DFT results

| Formula | Case | Functional | Remark | Result |
|---|---|---|---|---|
| F at the Ir(111)/Ti(0001) coincidence interface | areal solute density 1/1.02 nm⁻², commensurate 16:13 surface cells, θ = 13.9°, ε(Ti) = 2.7%, 2.7% | DFT (PBEsol) | not checked against measurements; an idealized interface, with no sites tried inside the Ti; the interface's composition is only metastable; a lower structure may exist; a lower, rearranged form isn't counted | impurity segregation energy from substitutional solution in bulk iridium, energetically most favourable site (negative if bound) -5.64 eV |
| Cu at the Σ11 (113)[1-10] symmetric tilt grain boundary in fcc Ir | substituting on the most compressed Ir site, one solute atom per 0.86 nm² | DFT (r2SCAN) | this method missed its lab check | E_seg relative to a substitutional site in bulk Ir (negative if bound) -0.08 eV |